PBEsol gives a neutral vacant Cr site (Va_Cr) in O3-sodium chromite (28-atom host supercell, chemical potentials taken from the elemental phases) (remark: not the ground state) a ΔEf of 2.62 eV.
PBEsol predicts that neutral H at an interstitial site (H_i) in magnesium hafnium boride MgHfB4 (Pmmm, #47) (supercell size: 24 atoms) has a DOS within ~0.4 eV of EF of 0.187 states/eV per atom.
LDA gives the (0001) surface of hcp Ni (P63/mmc) (4.0 Å film) a DOS within ~0.2 eV of EF of 1.918 states/eV per atom, a spin polarization ratio near the Fermi energy of -81.29 % and a maximum site-projected spin moment of 0.683 μB.
PBEsol gives the (100) surface of beta-Ga2O3 (C2/m) (12.1 Å film) (remark: doubtful: it includes the strain energy of another functional's geometry) a surface energy σ of 0.72 J/m^2.